Relaxed structures from a DFT study of interstitial H in amorphous In-Sn-Zn oxide (In:Sn:Zn = 1:1:1)

They can include metastable forms and reference structures, such as a clean host or a free molecule. Learned potentials proposed many of the starting structures, and made any amorphous part.

A periodic cell (HIn20O90Sn20Zn20, charge +1), relaxed in r2SCAN:
151
Lattice="12.3231 0 0 0 12.3231 0 0 0 12.3231" pbc="T T T"
O 1.09 6.463 0.026
O 10.395 10.821 0.045
O 0.795 10.57 0.089
Zn 8.686 11.804 0.304
Zn 2.554 11.321 0.423
In 5.353 5.182 0.565
Zn 10.423 2.094 0.66
O 7.564 4.828 0.75
O 2.205 1.158 0.901
In 7.287 2.686 1.067
O 5.279 3.165 1.059
O 10.448 5.621 1.054
O 5.674 7.339 1.072
O 2.508 8.446 1.086
O 8.582 8.392 1.066
O 11.868 0.322 1.233
O 11.745 8.606 1.34
O 8.848 1.229 1.369
In 4.335 1.295 1.353
O 2.698 4.801 1.365
O 6.283 0.559 1.514
Sn 11.717 10.633 1.639
In 8.696 6.403 1.697
O 11.645 3.007 1.809
In 5.791 10.695 1.895
O 3.754 11.216 1.899
O 7.955 11.017 2.007
Sn 0.728 1.64 2.217
In 2.133 6.65 2.263
Zn 11.495 4.838 2.459
O 4.983 5.319 2.755
Zn 8.649 9.392 2.929
Sn 7.702 0.492 3.005
In 3.385 3.873 3.221
O 0.22 6.367 3.152
Sn 5.569 7.319 3.152
O 0.802 10.12 3.202
O 10.523 10.305 3.22
O 7.401 2.714 3.309
O 6.442 9.149 3.265
Zn 2.815 9.918 3.272
O 4.115 1.808 3.373
O 7.408 6.154 3.383
O 3.625 7.96 3.426
In 11.557 8.162 3.444
O 1.487 2.996 3.518
O 9.549 7.598 3.606
O 9.998 4.774 3.914
O 0.476 0.642 4.012
O 6.137 12.001 4.122
O 9.193 0.776 4.245
In 6.227 4.375 4.185
O 2.507 5.631 4.225
In 9.166 2.891 4.609
H 1.741 5.25 4.713
In 11.949 11.119 4.669
O 3.301 11.246 4.705
Sn 4.459 0.587 4.931
Sn 8.843 6.184 4.959
O 5.474 6.645 5.13
Zn 6.492 10.235 5.059
O 4.403 3.955 5.157
Sn 0.871 2.224 5.316
O 11.173 2.689 5.34
O 8.363 10.503 5.292
Zn 11.468 4.687 5.362
O 11.466 8.781 5.519
O 7.712 4.551 5.626
In 3.373 7.047 5.567
O 2.295 8.909 5.69
O 0.911 4.244 5.945
O 2.865 1.618 5.972
O 8.087 7.701 6.044
O 5.211 9.204 6.055
In 8.948 0.08 6.229
O 10.837 11.396 6.327
O 5.682 1.844 6.393
In 9.571 9.255 6.415
O 10.217 5.65 6.468
Sn 3.464 10.297 6.519
O 8.734 2.206 6.573
Zn 0.661 8.253 6.553
O 4.832 11.774 6.678
Sn 6.178 7.568 6.825
Sn 4.073 3.08 6.927
O 1.719 6.6 6.921
O 0.384 1.285 7.028
Zn 10.849 2.176 7.278
In 7.21 3.429 7.457
O 4.354 7.006 7.613
O 2.117 11.489 7.746
O 7.578 11.974 7.726
O 2.322 3.285 7.975
O 5.285 4.164 8.023
Sn 1.137 4.934 7.956
Sn 5.764 0.491 8.106
Sn 2.023 1.157 8.147
O 7.017 9.043 8.248
O 6.872 6.328 8.312
Zn 11.141 11.471 8.251
O 11.623 3.655 8.374
O 0.762 8.822 8.421
O 3.451 9.418 8.405
O 9.683 10.054 8.374
O 10.119 0.815 8.451
Sn 10.245 5.267 8.508
O 4.009 1.458 8.583
Zn 2.486 7.53 8.648
O 9.675 7.264 8.698
O 12.066 6.132 8.845
O 8.576 4.073 8.882
Zn 5.202 9.356 9.146
O 6.724 1.938 9.165
Zn 11.46 8.071 9.154
Sn 7.975 10.726 9.281
O 2.496 5.674 9.437
In 4.908 5.822 9.399
Sn 1.855 10.299 9.435
Sn 7.868 7.623 9.479
O 5.855 11.209 9.482
O 12.298 11.029 9.698
In 8.834 1.594 9.881
O 1.162 1.303 9.987
Zn 12.099 2.776 10.133
O 5.501 7.87 10.323
Zn 5.209 2.688 10.477
O 10.066 4.976 10.553
O 6.051 4.516 10.743
O 2.253 8.637 10.676
O 8.222 9.246 10.701
O 8.359 12.058 10.73
O 2.92 11.385 10.797
O 3.38 3.335 11
Sn 8.083 4.677 10.975
O 10.823 1.631 11.132
O 11.429 8.021 11.113
Zn 2.706 1.532 11.165
O 0.5 4.15 11.239
O 7.93 6.665 11.199
Zn 4.923 11.514 11.155
In 11.862 12.161 11.323
O 8.303 2.772 11.515
Sn 2.323 4.918 11.533
O 4.629 1.03 11.562
O 3.97 6.104 11.575
In 11.54 5.809 11.652
In 4.102 8.205 11.975
Zn 9.884 8.921 11.996
Zn 6.979 8.43 12.208
Sn 0.861 8.471 12.173
O 5.487 9.923 12.258

A periodic cell (HIn20O90Sn20Zn20, charge +1), relaxed in HSE06:
151
Lattice="12.3231 0 0 0 12.3231 0 0 0 12.3231" pbc="T T T"
O 1.073 6.45 0.012
O 0.783 10.555 0.099
O 10.395 10.814 0.068
Zn 8.671 11.784 0.307
Zn 2.549 11.311 0.441
In 5.371 5.187 0.557
Zn 10.483 2.005 0.726
O 7.586 4.867 0.704
O 2.229 1.144 0.949
O 5.359 3.157 0.966
O 8.568 8.366 1.042
In 7.36 2.746 1.051
O 10.447 5.605 1.076
O 5.669 7.325 1.076
O 2.49 8.404 1.077
O 11.89 0.3 1.27
O 8.821 1.232 1.348
In 4.362 1.346 1.344
O 2.652 4.783 1.409
O 11.756 8.602 1.357
O 6.247 0.512 1.52
Sn 11.727 10.614 1.649
In 8.705 6.401 1.709
O 11.683 2.977 1.844
In 5.777 10.67 1.855
O 3.745 11.137 1.912
O 7.935 11.02 2.011
Sn 0.756 1.616 2.254
In 2.127 6.641 2.275
Zn 11.495 4.825 2.478
O 4.991 5.291 2.746
Zn 8.639 9.384 2.895
Sn 7.66 0.504 2.983
Sn 5.559 7.308 3.14
O 0.221 6.381 3.154
O 6.415 9.144 3.243
O 0.784 10.139 3.218
O 10.516 10.29 3.209
O 7.411 2.728 3.278
In 3.366 3.89 3.263
Zn 2.807 9.934 3.306
O 4.146 1.832 3.368
O 7.406 6.147 3.379
O 3.62 7.933 3.417
In 11.542 8.155 3.452
O 1.507 2.962 3.553
O 9.547 7.574 3.606
O 9.99 4.752 3.93
O 0.472 0.641 4.04
O 9.144 0.782 4.223
In 6.231 4.361 4.172
O 6.15 12.047 4.163
O 2.498 5.635 4.26
In 9.163 2.877 4.616
In 11.908 11.133 4.657
O 3.317 11.27 4.729
H 1.743 5.255 4.759
Sn 4.462 0.608 4.938
Sn 8.832 6.167 4.958
Zn 6.483 10.246 5.022
O 5.472 6.679 5.114
O 4.424 3.958 5.158
Sn 0.871 2.225 5.338
O 8.357 10.489 5.297
O 11.172 2.671 5.352
Zn 11.448 4.664 5.397
O 11.459 8.795 5.518
O 7.707 4.535 5.61
In 3.378 7.066 5.565
O 2.325 8.931 5.693
O 2.882 1.64 5.971
O 0.9 4.242 5.961
O 8.092 7.689 6.042
O 5.225 9.234 6.07
In 8.911 0.065 6.194
O 10.818 11.443 6.313
O 5.684 1.853 6.398
In 9.565 9.249 6.404
O 10.194 5.641 6.468
Zn 0.681 8.279 6.543
Sn 3.478 10.32 6.535
O 8.731 2.187 6.567
O 4.826 11.802 6.691
Sn 6.175 7.589 6.806
Sn 4.095 3.09 6.928
O 1.731 6.608 6.916
O 0.414 1.3 7.044
Zn 10.854 2.165 7.294
In 7.224 3.421 7.457
O 4.363 7.021 7.586
O 7.579 11.994 7.729
O 2.14 11.507 7.768
O 2.346 3.303 7.958
O 5.309 4.184 7.996
Sn 1.17 4.943 7.951
Sn 5.77 0.509 8.106
Sn 2.05 1.171 8.148
O 6.868 6.381 8.294
O 7.014 9.051 8.252
O 9.647 10.073 8.34
Zn 11.11 11.482 8.251
O 11.618 3.657 8.386
O 0.772 8.838 8.41
O 3.446 9.432 8.406
O 10.134 0.845 8.509
Sn 10.27 5.268 8.498
O 4.022 1.479 8.576
Zn 2.497 7.538 8.643
O 9.729 7.277 8.655
O 12.089 6.118 8.81
O 8.563 4.154 8.853
Zn 5.2 9.349 9.149
O 6.739 1.942 9.16
Zn 11.52 8.036 9.179
Sn 7.954 10.729 9.263
O 2.521 5.678 9.437
In 4.922 5.843 9.376
Sn 7.941 7.639 9.409
Sn 1.853 10.305 9.437
O 5.854 11.219 9.468
O 12.301 11.038 9.691
In 8.823 1.562 9.911
O 1.19 1.311 9.97
Zn 12.105 2.75 10.141
O 5.397 7.854 10.322
Zn 5.206 2.701 10.532
O 10.049 5.045 10.537
O 6.039 4.54 10.717
O 2.216 8.648 10.681
O 8.227 9.239 10.662
O 8.349 12.031 10.729
O 2.907 11.366 10.811
Sn 8.068 4.702 10.916
O 3.363 3.331 11.05
O 7.883 6.682 11.117
O 11.427 8.007 11.131
Zn 4.908 11.504 11.14
Zn 2.695 1.528 11.184
O 10.847 1.594 11.178
O 0.498 4.152 11.231
In 11.843 12.116 11.333
O 8.298 2.809 11.468
O 4.612 1.018 11.57
Sn 2.314 4.913 11.555
O 3.946 6.082 11.635
In 11.531 5.777 11.682
In 4.072 8.185 11.978
Zn 9.873 8.921 11.984
Zn 6.962 8.376 12.152
Sn 0.85 8.454 12.181
O 5.477 9.898 12.236

A periodic cell (In20O90Sn20Zn20), relaxed in r2SCAN:
150
Lattice="12.3231 0 0 0 12.3231 0 0 0 12.3231" pbc="T T T"
O 1.083 6.44 0.057
O 0.799 10.554 0.104
O 10.398 10.797 0.062
Zn 8.683 11.787 0.326
Zn 2.548 11.347 0.439
In 5.391 5.191 0.565
Zn 10.445 2.025 0.686
O 7.609 4.867 0.748
O 5.367 3.128 0.839
O 2.219 1.155 0.928
In 7.37 2.746 1.102
O 10.526 5.652 1.076
O 5.659 7.334 1.067
O 8.606 8.326 1.098
O 2.498 8.413 1.097
O 11.883 0.308 1.243
O 8.836 1.222 1.377
In 4.347 1.352 1.369
O 2.652 4.733 1.382
O 11.767 8.585 1.378
O 6.248 0.528 1.539
Sn 11.722 10.625 1.653
O 11.646 2.977 1.814
In 8.769 6.331 1.834
In 5.779 10.691 1.897
O 3.737 11.189 1.913
O 7.951 11.021 2.02
Sn 0.743 1.634 2.238
In 2.164 6.637 2.239
Zn 11.36 4.752 2.562
O 4.992 5.268 2.728
Zn 8.615 9.368 2.925
Sn 7.661 0.51 3.023
Sn 5.591 7.324 3.151
O 0.787 10.098 3.236
O 10.505 10.302 3.22
O 7.353 2.706 3.315
In 3.316 3.921 3.331
O 0.141 6.334 3.298
O 6.467 9.163 3.268
Zn 2.824 9.936 3.288
O 4.115 1.862 3.392
O 7.367 6.207 3.419
O 3.692 8.055 3.416
In 11.525 8.207 3.478
O 1.431 3.002 3.564
O 9.701 4.755 3.679
O 9.551 7.591 3.657
O 0.511 0.597 4.006
O 2.53 5.735 4.115
In 6.213 4.397 4.216
O 6.109 12.022 4.159
O 9.15 0.787 4.252
In 9.203 2.931 4.637
In 11.912 11.132 4.685
O 3.285 11.266 4.731
Sn 4.435 0.616 4.965
Zn 0.756 5.524 4.95
Sn 8.911 6.125 5.022
O 5.457 6.639 5.123
Zn 6.478 10.252 5.067
O 4.367 4.002 5.22
Sn 0.757 2.191 5.339
O 11.113 2.525 5.338
O 8.34 10.512 5.338
In 3.373 7.047 5.517
O 11.446 8.823 5.549
O 7.663 4.568 5.673
O 2.296 8.898 5.716
O 2.837 1.619 6.005
O 0.946 4.064 6.095
O 8.077 7.678 6.054
O 5.209 9.205 6.061
In 8.923 0.104 6.236
O 10.804 11.41 6.338
O 5.628 1.862 6.436
O 10.251 5.568 6.43
In 9.528 9.243 6.456
Sn 3.465 10.297 6.53
O 8.669 2.212 6.58
Zn 0.646 8.289 6.565
O 1.526 6.493 6.707
O 4.834 11.77 6.702
Sn 6.157 7.557 6.808
Sn 4.009 3.092 6.972
O 0.353 1.224 7.07
Zn 10.812 2.226 7.256
In 7.169 3.432 7.474
O 4.279 6.987 7.56
O 2.092 11.452 7.748
O 7.568 12.012 7.767
O 5.248 4.171 8.044
Sn 1.089 4.872 8.001
Sn 5.739 0.503 8.146
O 2.317 3.243 8.125
Sn 2.001 1.125 8.154
O 6.83 6.355 8.315
O 7.014 9.057 8.251
Zn 11.132 11.52 8.25
O 11.602 3.631 8.43
Sn 10.232 5.267 8.424
O 0.815 8.745 8.441
O 3.458 9.413 8.415
O 9.669 10.091 8.395
O 10.115 0.858 8.468
O 3.969 1.394 8.63
O 9.689 7.305 8.633
Zn 2.501 7.523 8.642
O 8.552 4.09 8.88
O 12.053 6.114 8.869
O 6.693 1.947 9.221
Zn 11.479 8.038 9.172
Zn 5.209 9.364 9.152
Sn 7.967 10.744 9.305
O 2.487 5.693 9.391
In 4.878 5.819 9.398
Sn 7.896 7.64 9.442
Sn 1.858 10.278 9.446
O 5.853 11.206 9.511
O 12.279 10.968 9.687
In 8.813 1.604 9.89
O 1.137 1.234 10.019
Zn 12.086 2.725 10.143
O 5.396 7.846 10.293
O 10.036 5.081 10.507
Zn 5.259 2.697 10.659
O 6.057 4.552 10.744
O 2.243 8.629 10.699
O 8.213 9.245 10.71
O 2.914 11.362 10.809
O 8.355 12.068 10.759
O 3.373 3.309 11.015
Sn 8.088 4.708 10.955
Zn 2.725 1.493 11.124
O 11.43 8.018 11.129
O 10.823 1.59 11.155
O 0.503 4.134 11.209
O 7.87 6.695 11.162
Zn 4.922 11.478 11.187
In 11.875 12.127 11.313
O 8.34 2.81 11.516
O 4.607 0.985 11.591
Sn 2.319 4.869 11.593
In 11.545 5.779 11.639
O 3.939 6.073 11.61
In 4.095 8.191 11.976
Zn 9.876 8.893 12.025
Zn 7.01 8.368 12.236
Sn 0.854 8.452 12.187
O 5.498 9.891 12.267

A periodic cell (In20O90Sn20Zn20), relaxed in HSE06:
150
Lattice="12.3231 0 0 0 12.3231 0 0 0 12.3231" pbc="T T T"
O 1.052 6.421 0.058
O 0.784 10.537 0.12
O 10.399 10.797 0.083
Zn 8.666 11.769 0.329
In 5.423 5.204 0.549
Zn 2.54 11.338 0.462
O 7.63 4.922 0.696
Zn 10.503 1.928 0.768
O 5.451 3.124 0.763
O 2.244 1.137 0.983
In 7.455 2.837 1.087
O 10.519 5.626 1.094
O 5.662 7.331 1.064
O 8.596 8.319 1.073
O 2.473 8.357 1.102
O 11.906 0.283 1.293
O 8.796 1.232 1.348
In 4.372 1.411 1.355
O 2.562 4.689 1.446
O 11.769 8.579 1.396
O 6.184 0.459 1.551
Sn 11.728 10.605 1.667
In 8.779 6.35 1.831
O 11.682 2.941 1.863
In 5.758 10.656 1.854
O 3.721 11.078 1.921
O 7.928 11.032 2.02
Sn 0.775 1.607 2.285
In 2.149 6.614 2.259
Zn 11.355 4.734 2.58
O 4.991 5.246 2.705
Zn 8.605 9.375 2.899
Sn 7.606 0.533 2.99
Sn 5.587 7.315 3.134
O 6.448 9.159 3.244
O 10.496 10.292 3.213
O 7.346 2.723 3.268
O 0.143 6.345 3.318
Zn 2.814 9.932 3.329
O 0.76 10.101 3.259
O 4.136 1.87 3.387
In 3.309 3.919 3.371
O 7.366 6.2 3.399
O 3.694 8.03 3.415
In 11.513 8.205 3.491
O 1.455 2.965 3.61
O 9.696 4.728 3.696
O 9.552 7.567 3.652
O 0.509 0.59 4.042
O 2.537 5.733 4.132
O 9.09 0.802 4.22
In 6.218 4.398 4.196
O 6.131 12.075 4.213
In 9.205 2.917 4.65
In 11.873 11.142 4.68
O 3.307 11.281 4.754
Sn 4.44 0.63 4.974
Zn 0.764 5.544 4.979
Sn 8.903 6.109 5.015
Zn 6.471 10.265 5.03
O 5.466 6.66 5.098
O 4.397 3.99 5.215
O 8.339 10.489 5.336
Sn 0.748 2.195 5.366
O 11.106 2.495 5.352
In 3.381 7.069 5.501
O 7.663 4.547 5.649
O 11.44 8.847 5.553
O 2.324 8.925 5.718
O 2.862 1.634 6.009
O 8.082 7.666 6.049
O 0.917 4.067 6.113
O 5.224 9.23 6.07
In 8.877 0.086 6.183
O 10.78 11.468 6.326
O 5.642 1.865 6.446
O 10.238 5.571 6.418
In 9.523 9.234 6.45
Sn 3.482 10.318 6.549
O 8.673 2.188 6.581
Zn 0.666 8.319 6.556
O 1.53 6.507 6.689
O 4.832 11.793 6.72
Sn 6.154 7.572 6.78
Sn 4.039 3.092 6.971
O 0.385 1.236 7.085
Zn 10.813 2.215 7.277
In 7.187 3.42 7.467
O 4.288 7.005 7.509
O 2.119 11.468 7.774
O 7.576 12.03 7.767
O 5.277 4.186 8.012
Sn 1.127 4.883 7.996
Sn 5.75 0.519 8.148
O 2.347 3.259 8.101
Sn 2.03 1.139 8.153
O 6.82 6.411 8.296
O 7.013 9.068 8.257
Zn 11.102 11.539 8.25
O 11.604 3.638 8.444
Sn 10.265 5.272 8.402
O 0.832 8.761 8.434
O 3.457 9.428 8.422
O 9.641 10.11 8.364
O 10.15 0.899 8.553
O 3.988 1.414 8.624
O 9.741 7.325 8.584
Zn 2.522 7.54 8.629
O 8.538 4.187 8.837
O 12.082 6.104 8.835
O 6.717 1.95 9.216
Zn 11.536 8.009 9.195
Zn 5.213 9.347 9.162
Sn 7.95 10.745 9.285
O 2.535 5.708 9.357
In 4.87 5.828 9.354
Sn 7.964 7.655 9.372
Sn 1.857 10.285 9.454
O 5.854 11.211 9.497
O 12.283 10.977 9.682
In 8.802 1.571 9.928
O 1.162 1.242 9.998
Zn 12.085 2.698 10.149
O 5.262 7.808 10.28
O 10.02 5.158 10.48
Zn 5.259 2.716 10.726
O 6.038 4.585 10.717
O 2.206 8.65 10.72
O 8.225 9.239 10.67
O 2.898 11.357 10.825
O 8.341 12.041 10.758
Sn 8.071 4.741 10.879
Zn 2.72 1.478 11.13
O 3.351 3.301 11.081
O 7.824 6.716 11.078
O 11.428 8.005 11.145
O 10.853 1.555 11.217
O 0.498 4.133 11.207
Zn 4.905 11.472 11.168
In 11.86 12.086 11.323
O 8.338 2.863 11.464
O 4.595 0.977 11.599
Sn 2.297 4.838 11.678
In 11.528 5.747 11.662
O 3.889 6.044 11.712
In 4.057 8.162 11.985
Zn 9.867 8.902 12.004
Zn 7 8.339 12.188
Sn 0.84 8.431 12.203
O 5.484 9.861 12.233

A periodic cell (HIn20O90Sn20Zn20, charge +1), relaxed in r2SCAN:
151
Lattice="12.3231 0 0 0 12.3231 0 0 0 12.3231" pbc="T T T"
O 1.059 6.46 0.079
O 0.791 10.563 0.106
O 10.392 10.803 0.069
Zn 8.674 11.795 0.327
Zn 2.545 11.294 0.473
In 5.42 5.207 0.569
Zn 10.456 2.016 0.709
O 5.328 3.115 0.715
O 7.61 4.854 0.752
O 2.234 1.174 0.898
In 7.346 2.736 1.108
O 10.528 5.668 1.079
O 5.655 7.337 1.068
O 8.6 8.326 1.105
O 2.496 8.42 1.096
O 11.887 0.321 1.232
O 2.651 4.724 1.349
O 8.84 1.23 1.378
In 4.344 1.326 1.388
O 11.762 8.597 1.385
O 6.264 0.557 1.53
Sn 11.716 10.638 1.662
O 11.664 2.994 1.802
In 8.77 6.329 1.844
In 5.789 10.697 1.917
O 3.752 11.225 1.926
O 7.95 11.029 2.025
Sn 0.757 1.647 2.218
In 2.155 6.647 2.247
Zn 11.36 4.76 2.562
O 4.994 5.247 2.715
Zn 8.617 9.372 2.929
Sn 7.672 0.517 3.028
Sn 5.592 7.331 3.154
O 0.793 10.116 3.232
O 10.505 10.311 3.229
O 7.338 2.713 3.308
In 3.324 3.924 3.33
O 0.144 6.334 3.312
O 6.469 9.165 3.275
Zn 2.822 9.941 3.311
O 4.122 1.869 3.398
O 7.359 6.215 3.42
O 3.692 8.059 3.414
In 11.524 8.21 3.481
O 1.444 3.01 3.551
O 9.692 4.769 3.671
O 9.55 7.6 3.665
O 0.503 0.613 3.991
O 2.536 5.736 4.106
O 6.104 12.02 4.142
In 6.222 4.413 4.222
O 9.157 0.808 4.257
In 9.2 2.947 4.639
In 11.92 11.139 4.689
O 3.277 11.277 4.74
Sn 4.443 0.616 4.969
Zn 0.766 5.515 4.962
Sn 8.921 6.135 5.03
O 5.454 6.638 5.124
Zn 6.478 10.256 5.072
O 4.373 4.013 5.214
Sn 0.751 2.202 5.318
O 11.123 2.596 5.339
O 8.337 10.527 5.332
In 3.373 7.048 5.519
O 11.455 8.838 5.546
O 7.674 4.572 5.677
O 2.299 8.897 5.715
O 2.833 1.631 6.021
O 1.042 4.051 6.108
O 8.082 7.686 6.06
O 5.205 9.205 6.059
In 8.919 0.112 6.238
O 10.8 11.417 6.337
O 5.62 1.862 6.441
O 10.27 5.579 6.434
In 9.533 9.26 6.441
Sn 3.466 10.295 6.534
O 8.676 2.218 6.585
Zn 0.645 8.299 6.569
O 1.52 6.496 6.713
O 4.836 11.768 6.702
Sn 6.161 7.564 6.806
O 0.346 1.236 7.047
Sn 4.008 3.104 6.953
Zn 10.81 2.234 7.249
In 7.165 3.431 7.474
O 4.275 6.991 7.567
O 2.073 11.436 7.736
O 7.567 12.015 7.772
O 5.238 4.169 8.045
Sn 1.077 4.884 8.007
Sn 1.994 1.107 8.115
Sn 5.731 0.5 8.152
O 2.355 3.264 8.214
Zn 11.128 11.514 8.249
O 6.829 6.361 8.313
O 7.009 9.057 8.256
O 11.618 3.637 8.422
Sn 10.231 5.264 8.428
O 0.819 8.743 8.449
O 3.46 9.424 8.426
O 9.672 10.08 8.394
O 10.129 0.863 8.47
O 3.947 1.365 8.642
Zn 2.508 7.527 8.644
O 9.692 7.29 8.654
O 8.542 4.103 8.875
O 12.048 6.116 8.893
O 6.695 1.939 9.22
Zn 11.473 8.047 9.172
Zn 5.212 9.363 9.158
Sn 7.969 10.741 9.303
O 2.477 5.697 9.417
In 4.907 5.838 9.389
Sn 7.902 7.642 9.445
Sn 1.853 10.28 9.45
O 5.853 11.205 9.518
O 12.279 10.976 9.692
H 3.025 3.35 9.826
In 8.823 1.596 9.887
O 1.145 1.251 9.99
Zn 12.083 2.731 10.145
O 5.391 7.848 10.308
O 10.046 5.014 10.517
O 6.049 4.554 10.735
O 2.244 8.644 10.713
O 8.208 9.243 10.715
Zn 5.421 2.643 10.756
O 3.302 3.302 10.779
O 2.909 11.387 10.826
O 8.363 12.063 10.757
Sn 8.087 4.7 10.952
Zn 2.749 1.279 11.086
O 11.423 8.024 11.133
O 10.813 1.61 11.16
O 0.516 4.149 11.201
O 7.878 6.685 11.16
Zn 4.947 11.466 11.204
In 11.841 12.128 11.312
O 8.244 2.785 11.489
O 4.621 0.987 11.584
Sn 2.283 4.943 11.614
In 11.523 5.795 11.633
O 3.944 6.053 11.609
In 4.095 8.19 11.984
Zn 9.869 8.897 12.036
Zn 7.013 8.374 12.24
Sn 0.841 8.471 12.192
O 5.494 9.894 12.287

A periodic cell (HIn20O90Sn20Zn20, charge +1), relaxed in HSE06:
151
Lattice="12.3231 0 0 0 12.3231 0 0 0 12.3231" pbc="T T T"
O 1.036 6.445 0.066
O 0.78 10.543 0.123
O 10.393 10.794 0.097
Zn 8.661 11.778 0.334
Zn 2.537 11.291 0.487
In 5.428 5.209 0.559
O 5.385 3.115 0.701
O 7.618 4.894 0.71
Zn 10.492 1.949 0.765
O 2.25 1.163 0.942
In 7.402 2.802 1.09
O 10.513 5.64 1.098
O 5.647 7.33 1.067
O 8.587 8.311 1.084
O 2.48 8.362 1.094
O 11.908 0.291 1.274
O 8.803 1.238 1.355
In 4.362 1.367 1.382
O 2.602 4.702 1.376
O 11.775 8.586 1.408
O 6.215 0.496 1.534
Sn 11.727 10.614 1.679
O 11.686 2.959 1.842
In 8.767 6.338 1.843
In 5.771 10.67 1.881
O 3.737 11.141 1.936
O 7.929 11.037 2.03
Sn 0.776 1.622 2.254
In 2.147 6.623 2.259
Zn 11.347 4.741 2.582
O 4.99 5.235 2.703
Zn 8.605 9.371 2.903
Sn 7.623 0.535 3.001
Sn 5.582 7.324 3.142
O 10.499 10.294 3.224
O 7.329 2.722 3.267
O 0.146 6.341 3.323
O 6.447 9.161 3.253
Zn 2.817 9.947 3.344
O 0.772 10.125 3.256
O 4.132 1.869 3.398
In 3.321 3.922 3.355
O 7.351 6.209 3.406
O 3.69 8.041 3.415
In 11.508 8.201 3.497
O 1.464 2.978 3.581
O 9.681 4.742 3.69
O 9.546 7.571 3.661
O 0.501 0.61 4.018
O 2.544 5.732 4.115
O 9.098 0.817 4.235
In 6.224 4.406 4.198
O 6.117 12.062 4.182
In 9.201 2.931 4.651
In 11.884 11.151 4.681
O 3.295 11.289 4.766
Sn 4.444 0.625 4.979
Zn 0.778 5.532 4.979
Sn 8.906 6.117 5.027
Zn 6.472 10.265 5.04
O 5.454 6.664 5.109
O 4.398 4.002 5.209
Sn 0.744 2.206 5.334
O 11.116 2.557 5.346
O 8.336 10.507 5.342
In 3.377 7.065 5.507
O 11.444 8.845 5.554
O 7.664 4.554 5.655
O 2.326 8.916 5.728
O 2.861 1.647 6.027
O 1.002 4.054 6.117
O 8.082 7.673 6.058
O 5.221 9.23 6.077
In 8.887 0.095 6.199
O 10.788 11.466 6.326
O 5.635 1.865 6.448
O 10.241 5.571 6.426
In 9.526 9.247 6.442
O 8.679 2.198 6.584
Zn 0.662 8.322 6.566
Sn 3.481 10.312 6.555
O 1.53 6.503 6.699
O 4.834 11.789 6.717
Sn 6.156 7.578 6.787
Sn 4.041 3.107 6.952
O 0.383 1.25 7.056
Zn 10.82 2.227 7.266
In 7.188 3.425 7.467
O 4.283 7.003 7.537
O 2.105 11.455 7.764
O 7.578 12.033 7.775
O 5.271 4.179 8.026
Sn 1.103 4.889 7.998
Sn 5.746 0.512 8.148
Sn 2.029 1.125 8.11
O 2.387 3.287 8.185
O 6.821 6.41 8.3
O 7.013 9.068 8.262
Zn 11.106 11.534 8.251
O 11.622 3.647 8.435
Sn 10.255 5.272 8.411
O 0.833 8.76 8.448
O 3.46 9.437 8.437
O 9.648 10.102 8.368
O 10.159 0.901 8.536
O 3.975 1.39 8.634
O 9.731 7.31 8.613
Zn 2.523 7.539 8.636
O 8.533 4.181 8.844
O 12.067 6.113 8.845
O 6.717 1.938 9.22
Zn 11.523 8.019 9.197
Zn 5.218 9.354 9.166
Sn 7.957 10.742 9.288
O 2.495 5.706 9.403
In 4.915 5.849 9.362
Sn 7.956 7.655 9.389
Sn 1.855 10.29 9.458
O 5.858 11.216 9.509
O 12.289 10.995 9.693
H 3.02 3.368 9.844
In 8.822 1.568 9.922
O 1.181 1.269 9.961
Zn 12.094 2.702 10.147
O 5.299 7.827 10.303
O 10.03 5.093 10.494
Zn 5.422 2.648 10.747
O 6.038 4.568 10.718
O 2.216 8.669 10.732
O 8.218 9.238 10.682
O 3.283 3.313 10.793
O 2.898 11.388 10.84
O 8.36 12.038 10.757
Sn 8.075 4.727 10.895
Zn 2.745 1.278 11.093
O 7.836 6.7 11.09
O 10.846 1.574 11.208
O 0.511 4.15 11.2
O 11.422 8.011 11.152
Zn 4.936 11.472 11.19
In 11.819 12.082 11.334
O 8.265 2.829 11.457
O 4.612 0.997 11.591
Sn 2.267 4.933 11.644
In 11.509 5.764 11.664
O 3.917 6.03 11.661
In 4.067 8.168 11.99
Zn 9.858 8.899 12.02
Zn 6.998 8.341 12.196
Sn 0.833 8.452 12.206
O 5.478 9.876 12.261
